DFT results

According to r²SCAN+rVV10 on rescaled rev-vdW-DF2 geometries, palladium incorporated substitutionally at one lattice site 1.9 Å into ferromagnetic cobalt from its (0001) surface (remark: the same calculation in rev-vdW-DF2 missed its lab check on pure metals) has an energy to replace one cobalt atom with palladium, using solid palladium and ferromagnetic solid cobalt as reservoirs of 0.47 eV and an impurity segregation energy, E(this site) − E(same site type 4.0 Å deep) of 0.11 eV.
At the RPBE on rescaled rev-vdW-DF2 geometries level, one niobium atom incorporated in delta-phase Ni2Si at the silicon lattice site 3.5 Å below the (100) surface terminated by nickel (lattice parameters b < a < c) (remark: the same calculation in rev-vdW-DF2 missed its lab check on pure metals; the clean slab may be magnetic; metastable, as a structure with a displaced host atom lies lower) shows a substitution energy of Nb for Si relative to bulk Nb and bulk Si of 1.77 eV.
At the PBEsol on r²SCAN geometries level, Si-for-Ir substitution in amorphous Ir45Ta55 (averaged over the different sites) (remark: not checked against measurements; a learned potential made the glass; only 2 sites gave a value) shows an E_sub (vs. bulk Si and bulk Ir) of 0.02 eV.
At the r²SCAN+rVV10 on rescaled rev-vdW-DF2 geometries level, Rh substituting for one Ir atom at a depth of 3.5 Å in Si-terminated IrSi(011) (lattice parameters b < a < c) (remark: the same calculation in rev-vdW-DF2 missed its lab check on pure metals) shows a substitution energy of Rh for Ir relative to bulk Rh and bulk Ir of -0.33 eV.
According to rev-vdW-DF2, Ir in place of one Rh atom 4.0 Å below the Rh(110) surface (remark: this method missed its lab check on pure metals) has a substitution energy of Ir for Rh relative to bulk Ir and bulk Rh of -0.07 eV and an impurity segregation energy, E(this site) − E(same site type 5.2 Å deep) of -0.01 eV.
At the rev-vdW-DF2 level, S in place of one Ti atom 3.8 Å below the Si/Ti-terminated Ti5Si3(0001) surface (remark: this method missed its lab check on pure metals) shows a formation energy of substitutional S on the Ti site relative to H2S(g) − H2(g) and Ti(s) of 2.22 eV.
At the rev-vdW-DF2 level, Pd on one top-plane Si site of the Si-terminated hexagonal MoSi2(10-11) surface (remark: this method missed its lab check on pure metals) shows a substitution energy of Pd for Si relative to bulk Pd and bulk Si of 0.51 eV and an impurity segregation energy, E(this site) − E(same site type 4.5 Å deep) of -0.80 eV.
At the rev-vdW-DF2 level, one I dopant atom occupying a lattice site in the surface plane of FM Ni(100) (I moves off-site on relaxation) (remark: this method missed its lab check on pure metals; metastable, as the impurity lies lower away from the site) shows an energy to replace nickel with iodine, using ferromagnetic solid nickel and gas-phase HI minus ½ H2 as reservoirs of -1.83 eV and an impurity segregation energy, E(this site) − E(same site type 5.2 Å deep) of -3.88 eV.
According to rev-vdW-DF2, a substitutional S impurity at a lattice site 2.2 Å beneath the (0001) surface of Ti (remark: this method missed its lab check on pure metals; magnetic, but relaxed without spin; a whole plane shifted sideways, so it may depend on the slab's size) has a formation energy of substitutional S on the Ti site relative to H2S(g) − H2(g) and Ti(s) of -1.89 eV and an impurity segregation energy, E(this site) − E(same site type 4.5 Å deep) of -0.30 eV.
At the rev-vdW-DF2 level, substitutional Hf replacing one N atom at a depth of 4.3 Å beneath the TiN(100) surface (Hf moves off-site on relaxation) (remark: this method missed its lab check on pure metals) shows an E_f(Hf_N) with μ_Hf from bulk Hf and μ_N = E(NH3, g) − 3/2 E(H2) of 11.29 eV.
At the BEEF-vdW on rescaled rev-vdW-DF2 geometries level, H in place of one Co atom 4.3 Å below the Co/Si-terminated CoSi(100) surface (H sits at the side of the vacancy, whose formation is included) (remark: the same calculation in rev-vdW-DF2 missed its lab check on pure metals; the clean slab may be magnetic) shows a substitution energy of H for Co, H from gaseous ½ H2, Co returned to ferromagnetic solid Co of 2.14 eV.
At the rev-vdW-DF2 level, Sb in place of one Al atom in the top plane of the Al/Ru-terminated RuAl(110) surface (remark: this method missed its lab check on pure metals) shows a substitution energy E_sub with SbH3 gas minus 3/2 H2 as the Sb reservoir and solid Al as the Al reservoir of -1.74 eV and an impurity segregation energy, E(this site) − E(same site type 4.2 Å deep) of -1.38 eV.
According to BEEF-vdW on rescaled rev-vdW-DF2 geometries, the Zr_Co defect 4.1 Å beneath the Al/Co-terminated (110) surface of CoAl (remark: the same calculation in rev-vdW-DF2 missed its lab check on pure metals) has an energy to replace one cobalt atom with zirconium, using solid zirconium and ferromagnetic solid cobalt as reservoirs of 2.74 eV.
At the PBEsol on r²SCAN geometries level, Hf on Ni's site in amorphous Ni60Nb40 (mean over sites) (remark: not checked against measurements; a learned potential made the glass; only 2 sites gave a value) shows an E_sub (vs. bulk Hf and bulk Ni) of 0.96 eV.
At the RPBE on r²SCAN geometries level, Be on Cu's site in amorphous Cu50Ta50 (mean over sites) (remark: not checked against measurements; a learned potential made the glass; only 2 sites gave a value) shows an E_sub (vs. bulk Be and bulk Cu) of -0.17 eV.
At the r²SCAN+rVV10 on rescaled rev-vdW-DF2 geometries level, substitutional Sb on the Ti site 1.3 Å below the Si-terminated C49-TiSi2(021) surface (setting a < c < b, Sb not retained on the lattice site) (remark: the same calculation in rev-vdW-DF2 missed its lab check on pure metals; the real surface would probably be partly covered by its own adatoms) shows a substitution energy E_sub with SbH3 gas minus 3/2 H2 as the Sb reservoir and solid Ti as the Ti reservoir of 1.07 eV.